DFT results

ωB97M-V/SMD//B3LYP-D4 with no outer waters predicts that [WO2F3(OH)]³⁻(aq) (distorted octahedral, doublet) has an intrinsic atomic orbital charge on W of 1.89 e, a mean intrinsic atomic orbital charge per F ligand of -0.74 e, a mean intrinsic atomic orbital charge per oxo ligand of -1.03 e, an intrinsic atomic orbital charge on the hydroxide ligand of -0.61 e, an intrinsic atomic orbital charge on the most positive H of 0.366 e and a spin population on W of 0.85.